formula & space group & case & functional & remark & result \\
\hline
gas-phase dissociative ionization e⁻ + BH2(NHMe) → BH2 + NHMe⁺ (rearranged) + 2 e⁻ & - & - & ωB97M-V//ωB97X-D3(BJ) & not checked against measurements & thermochemical threshold energy at 0 K 11.85 eV \\
Si & - & C_Si–Ni_i center, charge 0, Cs symmetry, atom: the defect's C, with 4 Si as neighbours & r2SCAN meta-GGA & further local modes may be missing & on-site force constant (stiffest axis, with all other atoms held) 14.3 eV/Å²; on-site force constant (middle axis, with all other atoms held) 13.9 eV/Å²; on-site force constant (softest axis, with all other atoms held) 13.3 eV/Å² \\
formation of the neutral complex [Mg(C2O4)(H2O)4] from [Mg(H2O)6]²⁺ and C2O4²⁻ with release of 2 H2O in aqueous solution & - & ligand, in any protonation state: oxalate & PBE0-D3(BJ)/SMD//B3LYP-D4 with no outer waters & the same calculation in ωB97M-V/SMD missed its lab check; the method's mean absolute error on like measurements is 8.8 log units & log10 of the binding constant at 25 °C 11.8 \\
β-Si3N4 & P63/m & Ti_Si, total magnetic moment 1 μB for q = -1 and 2 μB for q = -2 & DD-r2SCAN & such values missed their lab check & relaxation energy (charge -1, from the geometry of charge -2) 0.82 eV; Huang Rhys factor (charge -1, from the geometry of charge -2) 15; effective phonon energy (charge -1, along the -1/-2 configuration coordinate) 46 meV; relaxation energy (charge -2, from the geometry of charge -1) 0.78 eV; Huang Rhys factor (charge -2, from the geometry of charge -1) 15; effective phonon energy (charge -2, along the -1/-2 configuration coordinate) 44 meV \\
α-quartz SiO2 & P3221 & Al on Si's site next to interstitial H, charge +1, spin 1/2, about C1 symmetry, nucleus: O with 1 Si at 1.61 Å and 1 Al at 1.69 Å, 2.65 Å from the atom with the most spin & HSE06 hybrid DFT & HSE06, which gave the structure, may spread the hole too far & net p spin on the atom (in its PAW sphere) 0.210 electrons \\
AlF3 in the amorphous phase & - & reaction Al* + 3 F* + 2 HBr(g) → Al vacancy + AlFBr2(g) + 2 HF(g) at a top Al atom (originally bonded to 5 F), 1.39 nm² supercell & r2SCAN+rVV10 & this method missed its lab check on which materials etch; one site of one small amorphous model & overall reaction energy per atom removed 4.83 eV \\
gas-phase reaction HfCl3(acac) → HfCl2(acac) + Cl & - & acac: acetylacetonato & PBE0-D3(BJ) & - & Hf-Cl distance to the leaving ligand in the reactant 2.358 Å; total Wiberg-Mayer bond order to the leaving ligand 0.95; relaxed force constant of the bond that breaks 214 N/m; Bader charge on the leaving ligand in the reactant -0.66 e; electronic dissociation energy to unrelaxed fragments 556 kJ/mol \\
cubic diamond (C) & - & As_C, charge 0, spin 1/2, about C3v symmetry, nucleus: C with 4 C at 1.54 to 1.56 Å, 2.93 Å from the atom with the most spin, mean of 3 alike & HSE06 hybrid DFT & the cell is far too small for this state & isotropic ¹³C hyperfine coupling a 27.3 MHz; axial ¹³C hyperfine coupling b (A∥ = a + 2b) 0.18 MHz; net spin on the atom (in its Voronoi cell) 0.008 electrons; net s spin on the atom (in its PAW sphere) 0.003 electrons \\